First-principles data

Compound	Symmetry	Functional	Remark	Result
fcc Pt(110)/cubic FeNi₃(110) interface, coincidence cell 2	-	r2SCAN+rVV10	-	work per unit area to separate the interface into two free surfaces 4.49 J/m²; smallest cross-interface atomic separation 2.51 Å; contact potential difference 1.33 eV
Fm-3m Ag(111) on P63/mmc WB2(10-12)	-	r2SCAN+rVV10	-	work per unit area to separate the interface into two free surfaces 2.33 J/m²; smallest cross-interface atomic separation 2.24 Å; contact potential difference -0.307 eV
orthorhombic AlGaN₂(010) [wurtzite (10-10)] contacted by γ′-Cu₃Al(001)	-	r2SCAN+rVV10 with HSE06 band edges	this method failed a lab check: a barrier's change between two metals on one substrate	φBn 1.94 eV; φBp 2.45 eV
Ir(001)/TiO₂(101) (rutile type) interface	-	r2SCAN+rVV10	this method failed a lab check: a work of adhesion's change between two substrates	reversible work per unit area to separate the interface into two free surfaces 2.13 J/m²; Wad (capped at 2γ_metal) 2.13 J/m²; wetting angle θ 114 deg
hexagonal Si₃N₄(101̄0)/trigonal SrGeTeO₆(112̄2)	-	r2SCAN+rVV10 with HSE06 band edges	-	valence band offset (Si₃N₄ relative to SrGeTeO₆) 2.47 eV; conduction band offset (Si₃N₄ relative to SrGeTeO₆) 3.01 eV
Ga₀.₈₁₂₅Al₀.₁₈₇₅N/AlN heterostructure, coherently strained to (0001)-oriented Al₀.₅₆₂₅Ga₀.₄₃₇₅N	-	HSE06 + SOC	-	conduction band offset (AlN relative to Ga0.8125Al0.1875N) 1.17 eV; computed energy gap of Ga0.8125Al0.1875N 3.66 eV; computed energy gap of AlN 5.39 eV
ordered In₀.₅Ga₁.₅O₃	P1̄	HSE06 with spin-orbit coupling where it matters, at 300 K	-	HSE06 electron DOS mass 0.26 m_e
zinc-blende BeTe(110)/monoclinic Nb₂O₅(100) interface	-	r2SCAN+rVV10	-	work per unit area to separate the interface into two free surfaces 0.548 J/m²; smallest cross-interface atomic separation 1.53 Å; interface dipole barrier 0.419 eV
P42/mnm GeO2(101) on I41/a SrAu2O4(110)	-	r2SCAN+rVV10	-	work per unit area to separate the interface into two free surfaces 2.06 J/m²; smallest cross-interface atomic separation 1.82 Å; interface dipole barrier 1.72 eV
SrTiO₃/NaSbO₃ heterostructure, coherently strained to (001)-oriented LaAl₀.₇₅Ga₀.₂₅O₃	-	a dielectric-dependent hybrid + SOC	this method failed a lab check: barrier for electrons	conduction band offset (NaSbO₃ relative to SrTiO₃) -0.913 eV
Fm-3m Au(100) on Pm-3m SrTiO3(100)	-	r2SCAN+rVV10	-	smallest cross-interface atomic separation 2.47 Å; interface dipole barrier 0.731 eV
tetragonal BaTiO₃(100)/cubic CdS(110) interface	-	r2SCAN+rVV10	-	work per unit area to separate the interface into two free surfaces 0.749 J/m²; smallest cross-interface atomic separation 2.39 Å; interface dipole barrier -0.663 eV
cubic TaC(100)/L12 ScRh₃(100) interface	-	r2SCAN+rVV10	-	work per unit area to separate the interface into two free surfaces 3.53 J/m²; smallest cross-interface atomic separation 2.20 Å; contact potential difference -1.42 eV
hexagonal InN(0001)A/cubic ZrO₂(111) interface	-	r2SCAN+rVV10	-	work per unit area to separate the interface into two free surfaces 2.21 J/m²; smallest cross-interface atomic separation 2.09 Å
hexagonal AlN(101̄0) contacted by orthorhombic Pt₂Ge₃(100)	-	r2SCAN+rVV10 with HSE06 band edges	this method failed a lab check: a barrier's change between two metals on one substrate	φBn 3.12 eV; φBp 2.52 eV
cubic YP(100)/cubic ScS(100) interface	-	r2SCAN+rVV10	-	work per unit area to separate the interface into two free surfaces 0.810 J/m²; smallest cross-interface atomic separation 2.89 Å; contact potential difference 1.38 eV